Simulation summary

According to r2SCAN+rVV10 on rescaled rev-vdW-DF2 geometries, interstitial F beneath the mixed Ru/Si-terminated (110) surface of CsCl-type RuSi (least strongly bound atom of the F adlayer (9.6 nm⁻², 7 per cell), lowest-energy site at a depth of 2.15 to 4.3 Å, other adatoms remaining on the surface) (remark: the same calculation in rev-vdW-DF2 missed its lab check on pure metals; reference state: metastable, as a structure with another adatom moved lies lower) has an energy relative to F on the surface of 3.91 eV.
According to DFT-r2SCAN, Co substituting for Ti at the coincidence interface of C54 TiSi2(001) with Ti-terminated TiN(111) (substituting on the most open Ti site, one solute atom per 1.38 nm², matched at 7:19 surface cells, rotated by 4.2°, TiN strained by -3.1% and -3.6%, with a the shortest axis and c the longest) (remark: not checked against measurements; an idealized interface, with no sites tried inside the TiN; the host has moments that may be an artifact; the interface was relaxed in a higher electronic state) has a segregation energy from a substitutional site in bulk TiSi2 (negative if bound) of -1.56 eV.
At the RPBE//rev-vdW-DF2 level, SiClF3 adsorbed on the F-precovered (9.6 nm⁻²), Si-terminated (112) surface of tetragonal WSi2 (slab cell with a surface area of 1.24 nm²) (remark: the same calculation in rev-vdW-DF2 missed its lab check on clean surfaces; the surface itself rearranges; may include a further rebuilding of the surface) shows an adsorption energy (negative if bound) of 0.10 eV and a change in adsorption energy from the clean surface (positive if weaker) of -0.02 eV.
At the G0W0@ωB97X-D3(BJ)//ωB97X-D3(BJ) level, gaseous SiCpH3 (name: (cyclopentadienyl)silane) shows a binding energy of occupied level 7 (counted from the highest, with levels of like energy grouped) of 13.2 eV, a binding energy of occupied level 8 (counted from the highest, with levels of like energy grouped) of 14.0 eV, a binding energy of occupied level 9 (counted from the highest, with levels of like energy grouped) of 14.2 eV, a binding energy of occupied level 10 (counted from the highest, with levels of like energy grouped) of 17.2 eV, a binding energy of occupied level 11 (counted from the highest, with levels of like energy grouped) of 17.6 eV and a binding energy of occupied level 12 (counted from the highest, with levels of like energy grouped) of 17.9 eV.
According to r2SCAN on HSE06 geometries, calcium on the gallium site next to an interstitial fluorine atom (Ca_Ga–F_i) in wurtzite GaN in P63mc (charge -1, spin 1/2, about C1 symmetry, nucleus: N with 4 Ga at 1.94 to 1.96 Å, 2.72 Å from the atom with the most spin) (remark: in a test radical the isotropic part was over 25% off the all-electron value) has an isotropic ¹⁴N hyperfine coupling a of 15.1 MHz and an axial ¹⁴N hyperfine coupling b (A∥ = a + 2b) of 5.65 MHz.
At the PBE0-D3(BJ) on r2SCAN+rVV10 geometries level, the reaction S-S + CH3OH → S-OCH3 + H-S of one molecule with one S-S bond in GeS2 glass (at one 2.06 Å bond picked for a low product, with the attacked S bonded to 1 S and 1 Ge, and the leaving S to 1 S and 1 Ge at an angle of 95° to the bond) (remark: barely checked against measurements; a learned potential made the glass; probably about 0.2 eV too low, to judge by coupled cluster on molecules; the highest of 2 saddles) shows a transition-state energy (relative to the free gas and the empty glass) of 3.14 eV and an activation barrier (from the molecule's lowest state beside the bond) of 3.56 eV.
At the harmonic transition-state theory on RPBE//rev-vdW-DF2 level, the reaction Ru(dmbd)(CO)3* → Ru(CH3C(CH2)C(CH2)CH2)(CO)3* + H* on Ru(10-15) precovered with 11.8 H per nm² (1.69 nm² cell, dmbd: 2,3-dimethylbutadiene) (remark: an adsorbed state may be short-lived; it may split as it lands; may be too fast, as any rise to the separated fragments isn't counted; the reactant is unbound in this method, so this means little) shows a log10 of the forward rate constant in s⁻¹ (200 °C) of -6.2, a log10 of the forward rate constant in s⁻¹ (300 °C) of -3.1 and a log10 of the forward rate constant in s⁻¹ (400 °C) of -0.8.
At the LAK ΔSCF on r2SCAN geometries level, a Ga atom (neighbours O at 1.81, 1.83, 1.86 and 1.91 Å; nearest metal Zn at 2.88 Å) in amorphous In-Ga-Zn oxide (In:Ga:Zn = 1:3:6) (defect-free, quenched sample 5) (remark: not checked against measurements; a learned potential made the glass) shows a core-level Ga 2p binding-energy shift (relative to its element's mean in the defect-free film) of 0.19 eV.
At the optB88-vdW//rev-vdW-DF2 level, Al(CH3)3(a) + WO2Cl2(a) → Al(CH3)3Cl(a) + WO2Cl(a) on a W(110) surface (remark: the same calculation in rev-vdW-DF2 missed its lab check; a pose with a barely broken bond is lower; close to its periodic image, so may depend on the cell's size; only an estimate, as no saddle converged; further bonds break past the saddle) shows an activation barrier from the separately adsorbed reactants of 1.80 eV.
At the DFT-HSE06 level, chromium on the lead site (Cr_Pb) in tetragonal PbTiO3 (remark: this charge state isn't settled) shows a distance from the Cr atom to its nearest neighbour, O (charge -2) of 1.96 Å and a displacement of the Cr atom from the lattice site (charge -2) of 1.19 Å.
According to DD-PBE0 on HSE06 geometries, vanadium on the lanthanum site in hexagonal La2O3 (charge +1, spin 1/2, about Cs symmetry, nucleus: La with 7 O at 2.33 to 2.72 Å, 3.4 Å from the atom with the most spin, mean of 2 alike) has a net spin on the atom (in its Voronoi cell) of 0.000 electrons.
At the DD-r2SCAN level, a substitutional tellurium impurity next to an interstitial oxygen atom (Te_Si–O_i) in diamond cubic Si in Fd-3m (net spin moment: 1 μB for charge +1, 0 μB for charge 0) (remark: depends on the cell's size) shows a mass-weighted displacement ΔQ between the charge states (+1/0) of 0.47 amu^½ Å and a largest displacement of an atom between the charge states (+1/0) of 0.05 Å.
At the RPBE//rev-vdW-DF2 level, the reaction Al(C2H5)2(Cp)* → Al(C2H5)(Cp)* + C2H5* on Al/Ru-terminated RuAl(110) (remark: this method puts whole depositions too far uphill; an adsorbate's ring lies on the surface, and has nearly left its metal) shows a reaction energy (each species adsorbed separately) of -0.36 eV.
According to RPBE//rev-vdW-DF2, the surface reaction HCOOH(ads) → HCO(ads) + OH(ads) on (CH3)3CN-covered Mo(321) (3.0 (CH3)3CN per nm²) (slab cell with a surface area of 1.67 nm²) (remark: the layer has a lower arrangement that the search missed; counts from the reactant's rearranged layer; the top may be too high, as its layer is in a higher form than the reactant's; the search may have missed a lower arrangement of the layer; the clean surface's cell may differ in width) has an energy of the transition state less that on the clean surface, both relative to the gas of 0.93 eV.
At the HISS level, an O vacancy near the interface of Al2O3 on SiO2 on Si(001) (2.2 Å into the amorphous SiO2 from interface 3, the second interface of SiO2 with Al2O3, at a site bonded to 1 Al + 1 Si, Fermi level at the VBM of Si, against O2 molecules) (remark: one site in one model; not checked against measurements) shows a formation energy (charge +2) of 6.80 eV, a formation energy (charge +1) of 6.94 eV and a formation energy (charge 0) of 5.71 eV.
According to LAK on r2SCAN geometries, BAs (F-43m) with Cd replacing 1.56% of the B atoms (5.7×10²⁰ cm⁻³) (periodic charge-neutral doping, pristine r2SCAN lattice constants, SOC not included) (remark: not checked against measurements; its carriers are neither clearly free nor bound; the valence band edge is ill-defined) has a calculated mean energy of the impurity band in the gap (above the valence band edge) of 0.14 eV, a calculated bottom of the impurity band in the gap (above the valence band edge) of 0.00 eV, a calculated top of the impurity band in the gap (above the valence band edge) of 0.33 eV, a filling of the impurity band in the gap of 65 %, a share on Cd of the impurity band in the gap of 12 % and a share on Cd's neighbors of the impurity band in the gap of 26 %.
At the HISS + transition-state theory with r2SCAN prefactors level, interstitial H in amorphous In-Zn-O with an In/Zn atomic ratio of 1/3 (153-atom supercell, sample 2) (remark: a learned potential made the glass; the activation energy is too high, to judge by measurements) shows a log10 of the defect's diffusivity in cm²/s (charge +1, at 100 °C) of -20.7 and a log10 of the defect's diffusivity in cm²/s (charge +1, at 200 °C) of -16.5.
According to DFT-r2SCAN, a substrate-free layer, 2.98 nm thick, parallel to the (001) plane of orthorhombic TiSi2 in Fddd (lattice parameters a < b < c, film of 14 atomic layers with ordered hydrogen adsorption on the top side (5.1 atoms nm⁻²), conduction along [1-10] at 300 K, resolved by projection onto atom-centered spheres) has a share of the ballistic conductance carried by surface states (over 75% of their weight within 5 Å of the surface) of 4 %.
According to DFT-PBEsol, Re_6 cluster on monolayer WS2 (prior to any reaction with the substrate) (remark: the same calculation in r2SCAN+rVV10 missed its lab check) has an energy of the heaped or upright form less the flat-lying form of -3.13 eV.
According to DD-PBE0, chlorine incorporated in place of oxygen in an amorphous Ga-Zn-O network (Ga-to-Zn ratio of 2 to 1) (on a host O site, original nearest neighbours Ga (1.82 Å), Ga (1.84 Å) and Zn (1.95 Å)) (remark: a learned potential made the glass; not checked against measurements; one site in one model; one of its charges may have a lower form; includes a lasting rearrangement of the glass) has a transition level below conduction band (+1/-1) of -0.08 eV.
According to PBE0-D3(BJ) on r2SCAN+rVV10 geometries, one Ar atom in Si52N56H16 model of Si-rich a-SiN:H with 13% hydrogen content (most favorable site in one cell, center to nearest glass atom 2.22 Å before insertion, shortest contact after insertion 2.39 Å for Ar–H) (remark: not checked against measurements; the glass is a bond-switching model) has a solution energy (from the free gas, negative if bound) of 0.12 eV.
According to HSE06 on r2SCAN+rVV10 geometries, cubic (B1) Zn0.67Mg0.33O with 8.33% Na on the cation sublattice and 4.17% compensating vacancies on the O sublattice (fully relaxed, single Zn28Mg16Na4O46 SQS) (remark: this method missed its lab check) has a calculated band gap (counting any defect levels) of 2.67 eV.
According to DFT-r2SCAN, B migration by the interstitial mechanism in Ta2C in P-3m1 (at the highest saddle for diffusion in three dimensions, B next to 6 Ta and 1 C, host C displaced off the lattice sites) (remark: rough, from a coarse k-mesh) has a relaxation volume of 10.1 Å³.
At the LAK with a full core hole on r2SCAN geometries level, an O atom (neighbours Ga at 1.84 Å (which has 4 O), Ga at 1.90 Å (5 O), In at 2.11 Å (5 O); 2.9 Å from the defect) at an O vacancy (charge +2; the missing O was bonded to 2 Ga and 1 Zn; nearest metals Ga at 1.9 Å, Zn at 2.6 Å, Ga at 2.6 Å, Ga at 3.3 Å and Zn at 3.4 Å) in a-InGaZnO (In:Ga:Zn = 1:3:2) (broadening of 1 eV, energy axis shifted so the ZnO peak matches experiment) (remark: not checked against measurements; a learned potential made the glass) shows a peak cross-section of the O K-edge absorption (1st of 5 peaks) of 0.88 Mb, a peak cross-section of the O K-edge absorption (2nd of 5 peaks) of 1.09 Mb, a peak cross-section of the O K-edge absorption (3rd of 5 peaks) of 0.56 Mb, a peak cross-section of the O K-edge absorption (4th of 5 peaks) of 0.43 Mb and a peak cross-section of the O K-edge absorption (5th of 5 peaks) of 0.41 Mb.
At the LAK on r2SCAN geometries level, an O atom (bonded to 2 In and 1 Zn; 3.94 Å from the defect) at an O vacancy (charge +2; the missing O was bonded to 2 In and 2 Zn; nearest metals Zn at 2.2 Å, In at 2.5 Å, In at 2.6 Å, Zn at 2.7 Å and Zn at 3.1 Å) in amorphous ternary oxide containing indium and zinc in a mole ratio of 1 to 2 (remark: such values missed their lab check; a learned potential made the glass) shows a quadrupole coupling C_Q of ¹⁷O of 3.10 MHz.
According to ωB97M-V//ωB97X-D3(BJ), the gas-phase reaction of SiH(N(CH3)2)3 and BH3 yielding SiH2(N(CH3)2)2 and BH2N(CH3)2 has a Eckart tunneling factor at the highest transition state (100 °C) of 1, a Eckart tunneling factor at the highest transition state (200 °C) of 1, a Eckart tunneling factor at the highest transition state (300 °C) of 1 and a Eckart tunneling factor at the highest transition state (400 °C) of 1.
At the RPBE on r2SCAN geometries level, Cr_i diffusion in cubic CoSi2 in Fm-3m shows a magnetic moment of Cr (in the lowest state) of 1.49 μB.
According to DFT-r2SCAN, Si at a Σ = 13 (510)[001] symmetric tilt GB in face-centred cubic Al (one solute per 1.22 nm² of boundary area) (remark: this method missed its lab check) has a segregation energy from a substitutional site in bulk Al (negative if bound) (most stable site) of -0.44 eV.
According to r2SCAN-D4//ωB97X-D3(BJ), the gas-phase oxidative addition RhCp + H2S → RhHCp(SH) (remark: the same calculation in ωB97M-V missed its lab check on activation energies; spin-contaminated) has an activation enthalpy at 298 K (from separated reactants, singlet path) of -89.7 kJ/mol.
According to HISS + transition-state theory with a kT/h prefactor, O vacancy near the amorphous HfO2/amorphous SiO2 interface (1.3 Å into the amorphous HfO2 from interface 2, total charge +1, reaction: H in the O vacancy → the vacancy + H on a nearby anion) (remark: one path at one site in one model; not checked against measurements) has a log10 of the zero-point-corrected forward rate per second (at 125 °C) of -26.1, a log10 of the zero-point-corrected forward rate per second (at 400 °C) of -9.9, a log10 of the zero-point-corrected reverse rate per second (at 125 °C) of 10.7 and a log10 of the zero-point-corrected reverse rate per second (at 400 °C) of 11.8.
According to DFT-HSE06, silicon on the aluminum site next to a vacant nitrogen site (Si_Al–Va_N) in wurtzite AlN in P63mc (net spin moment: 0 μB for charge 0, 1 μB for charge -1) (remark: such values missed their lab check) has a relaxation energy (charge 0, from the geometry of charge -1) of 0.81 eV, a Huang Rhys factor (charge 0, from the geometry of charge -1) of 15, an effective phonon energy (charge 0, along the 0/-1 configuration coordinate) of 45 meV, a relaxation energy (charge -1, from the geometry of charge 0) of 0.79 eV, a Huang Rhys factor (charge -1, from the geometry of charge 0) of 14 and an effective phonon energy (charge -1, along the 0/-1 configuration coordinate) of 47 meV.
According to transition-state theory on r2SCAN+rVV10, a single Pt adatom on monolayer h-BN (remark: this method missed its lab check on barriers) has a rate per path of hopping in the easiest direction (25 °C) of 12 s⁻¹, a rate per path of hopping in the easiest direction (100 °C) of 2100 s⁻¹, a rate per path of hopping in the easiest direction (250 °C) of 750000 s⁻¹ and a rate per path of hopping in the easiest direction (400 °C) of 2e+07 s⁻¹.